First-principles data

| Crystal | System | Functional | Mean distance to the nearest neighbour [Å] | Height between the outermost atoms [Å] | Distance from a replaced site to the nearest atom of the rest of the film [Å] |
|---|---|---|---|---|---|
| LaYAgCu | (110) slab, thickness ~8 Å, Cd replacing the outermost Ag atoms | PBEsol | 2.943 | 5.234 | 3.112 |